Calculated properties

interstitial Sn in amorphous SiBCN containing 8% H, mean of per-cell minimum-energy sites
functional: r2SCAN+rVV10 on r2SCAN geometries
remark: not checked against measurements; the glass is a bond-switching model; the guest binds to a flaw of the glass in some cells; a charge between them is left out, as it didn't stay on the guest
transition level above valence band (+2/0): 0.46 eV

wurtzite AlN (space group P63mc), Sc on Al's site next to a vacancy of Al, net spin 2 μB at charge +1 and 3 μB at charge 0, in a metastable form at charge 0
functional: DFT-HSE06
remark: the spin is unsure; may be a broken-symmetry spin state; the pair isn't bound at some charges
transition level above valence band (+1/0): 0.95 eV
transition level below conduction band (+1/0): 4.65 eV

beta-gallium(III) oxide (space group C2/m), calcium–vacancy complex (Ca$_{Ga}$–Vac$_{O}$), Ga site: 6-fold O coordination, mean distance 2.00 Å, O site: 3-fold Ga coordination, mean distance 1.87 Å, net moment 1 μB (q = 0) and 0 μB (q = -1), metastable geometry for q = 0
functional: DFT-r2SCAN
remark: one charge is never the lowest (negative U); this method missed its lab check
transition level above valence band (0/-1): 1.38 eV
transition level below conduction band (0/-1): 1.64 eV

m-hafnia, barium–titanium complex (Ba$_{Hf}$–Ti$_{Hf}$), global-minimum configuration found for each charge state
functional: DD-r2SCAN
remark: not checked against measurements
transition level above valence band (-2/-3): 4.87 eV
pressure coefficient of the transition level's height above the valence band (-2/-3): 22 meV/GPa
pressure coefficient of the transition level's depth below the conduction band (-2/-3): -14 meV/GPa

alpha-quartz silicon dioxide (space group P3$_2$21), fluorine–germanium complex (F$_{O}$–Ge$_{Si}$), global-minimum configuration found for each charge state
functional: DFT-HSE06
remark: its two charges lie on unlike sites or axes; not checked against measurements
transition level above valence band (0/-1): 4.78 eV
pressure coefficient of the transition level's height above the valence band (0/-1): -113 meV/GPa
pressure coefficient of the transition level's depth below the conduction band (0/-1): 218 meV/GPa

4H-SiC (space group P63mc), Mg on Si's site next to Si on C's site, on the hexagonal site of Si and the quasi-cubic site of C, net spin 1 μB at charge +1 and 0 μB at charge 0, in a metastable form at charge 0
functional: HISS
remark: it has rearranged away from the named sites; one charge is never the lowest (negative U); this method missed its lab check
transition level above valence band (+1/0): 1.04 eV
transition level below conduction band (+1/0): 2.64 eV

an extra Ir atom in amorphous CaMgSi2O6, mean over cells' lowest sites
functional: r2SCAN+rVV10 on r2SCAN geometries
remark: not checked against measurements; a learned potential made the glass
transition level above valence band (+3/+2): 1.68 eV
transition level above valence band (+2/+1): 1.88 eV
transition level above valence band (+1/0): 2.36 eV
transition level above valence band (0/-1): 2.82 eV

rhombohedral LAO, calcium–hydrogen complex (Ca$_{La}$–H$_{i}$), global-minimum configuration found for each charge state
functional: HSEsol
remark: the pair may not be bound; not checked against measurements
transition level above valence band (0/-2): 4.63 eV

Aurivillius-phase SBT (space group Cmc2$_1$), carbon atom occupying a strontium lattice site
functional: DFT-HSE06
remark: the host's gap is unsure
transition level above valence band (+2/0): 3.48 eV
transition level below conduction band (+2/0): 0.27 eV

PZT 50/50 (space group R3m), rhenium atom occupying a zirconium lattice site
functional: r2SCAN with HSE06 band edges
remark: spin-orbit coupling matters here, and is left out; less sure for a partly filled d or f shell; a charge may not be stable; the host's gap is unsure
transition level above valence band (+3/+2): 1.91 eV
transition level below conduction band (+3/+2): 1.97 eV
transition level above valence band (+2/+1): 2.11 eV
transition level below conduction band (+2/+1): 1.77 eV
transition level above valence band (+1/0): 2.17 eV
transition level below conduction band (+1/0): 1.71 eV

cubic boron nitride, carbon–carbon complex (C$_{B}$–C$_{N}$), global-minimum configuration found for each charge state
functional: DD-r2SCAN
remark: not checked against measurements
transition level above valence band (+1/0): 0.45 eV
pressure coefficient of the transition level's height above the valence band (+1/0): -3 meV/GPa
pressure coefficient of the transition level's depth below the conduction band (+1/0): 7 meV/GPa

Co atom dissolved interstitially in amorphous GeSe, mean of per-cell minimum-energy sites
functional: PBEsol on r2SCAN geometries
remark: not checked against measurements; a learned potential made the glass; charge or spin leaves the guest in some cells
transition level above valence band (+3/+1): 0.14 eV

zinc-blende CdTe (space group F-43m), Ag on Cd's site, net spin 1 μB at charge 0 and 0 μB at charge -1
functional: HISS
remark: this method missed its lab check
transition level above valence band (0/-1): 0.17 eV
transition level below conduction band (0/-1): 1.68 eV
measured: CdTe (F-43m): defect level above the valence band 0.108 eV (for Ag, acceptor, substitutional, photoluminescence), defect level above the valence band 107.5 meV, or 0.1075 eV (for Ag, acceptor, Cd site, photoluminescence)

diamond-cubic germanium, aluminum–gallium complex (Al$_{Ge}$–Ga$_{Ge}$), spin-polarized, total moment 1 μB at charge state -1 and 0 μB at charge state -2
functional: DD-r2SCAN
remark: the pair isn't bound at some charges
transition level above valence band (-1/-2): 0.23 eV
transition level below conduction band (-1/-2): 0.47 eV

GaAl7N8 (space group Cm), Pt on Ga's site, an ordered alloy
functional: r2SCAN with HSE06 band edges
remark: spin-orbit coupling matters here, and is left out; less sure for a partly filled d or f shell; an unsure finite-size correction; the host's gap may be too narrow
transition level above valence band (-2/-3): 4.32 eV
transition level below conduction band (-2/-3): 0.91 eV

In$_4$AsP$_3$ (space group P$\bar{4}$3m), argon at an interstitial site, alloy with ordered site occupancies
functional: DFT-HSE06
remark: the carriers may be the host's own; a lower state may be missing; a charge may not be stable; this method missed its lab check
transition level above valence band (+2/0): 0.29 eV
transition level below conduction band (+2/0): 0.86 eV